With DFT (r2SCAN), we obtain for CuGaAl [P4_2/mmc] an electron occupation of the 3d subshell per copper atom of 9.7, an occupied Cu 3d band center relative to the Fermi level of -4.21 eV, an electron occupation of the 4s subshell per gallium atom of 1.1, an occupied Ga 4s band center relative to the Fermi level of -6.65 eV, an electron occupation of the 4p subshell per gallium atom of 2.3 and an occupied Ga 4p band center relative to the Fermi level of -3.67 eV. With DFT (r2SCAN), we obtain for La2NiIr3Sn4 [P-4m2] an electron occupation of the 5d subshell per lanthanum atom of 2.1, an occupied La 5d band center relative to the Fermi level of -2.42 eV, an electron occupation of the 4f subshell per lanthanum atom of 0.2, an occupied La 4f band center relative to the Fermi level of -1.66 eV, an electron occupation of the 3d subshell per nickel atom of 8.9 and an occupied Ni 3d band center relative to the Fermi level of -1.93 eV. With DFT (r2SCAN), we obtain for Pd6Au5In [Immm] an electron occupation of the 5p subshell per indium atom of 2.0 and an occupied In 5p band center relative to the Fermi level of -3.88 eV. With DFT (r2SCAN), we obtain for TiPd5Ag2 [I4/mmm] an electron occupation of the 3d subshell per titanium atom of 2.6, an occupied Ti 3d band center relative to the Fermi level of -2.75 eV, an electron occupation of the 4d subshell per palladium atom of 9.3, an occupied Pd 4d band center relative to the Fermi level of -2.95 eV, an electron occupation of the 4d subshell per silver atom of 9.8 and an occupied Ag 4d band center relative to the Fermi level of -4.60 eV. Calculations on Ti3Rh4Sn [Pmma] with DFT (r2SCAN) yield an electron occupation of the 3d subshell per titanium atom of 2.7, an occupied Ti 3d band center relative to the Fermi level of -2.57 eV, an electron occupation of the 4d subshell per rhodium atom of 8.4, an occupied Rh 4d band center relative to the Fermi level of -3.23 eV, an electron occupation of the 5s subshell per tin atom of 1.3 and an occupied Sn 5s band center relative to the Fermi level of -8.91 eV. With DFT (r2SCAN), we obtain for CaY2Ni4Al2 [C2/m] an electron occupation of the 4d subshell per yttrium atom of 2.1, an occupied Y 4d band center relative to the Fermi level of -2.11 eV, an electron occupation of the 3d subshell per nickel atom of 8.9, an occupied Ni 3d band center relative to the Fermi level of -1.89 eV, an electron occupation of the 3p subshell per aluminum atom of 2.6 and an occupied Al 3p band center relative to the Fermi level of -2.68 eV. With r²SCAN+rVV10, we obtain for Y9C4OI8 [Pmmn] an electron occupation of the 5p subshell per iodine atom of 5.3 and an occupied I 5p band center relative to the Fermi level of -3.99 eV. With r²SCAN+U, we obtain for Tl2U3TaO12 [P-1] an electron occupation of the 5f subshell per uranium atom of 2.4, a centre of gravity of the occupied U 5f states with respect to the top of the valence band of -2.44 eV, an electron occupation of the 5d subshell per tantalum atom of 2.2, a centre of gravity of the occupied Ta 5d states with respect to the top of the valence band of -4.45 eV, an electron occupation of the 2p subshell per oxygen atom of 4.6 and a centre of gravity of the occupied O 2p states with respect to the top of the valence band of -2.94 eV.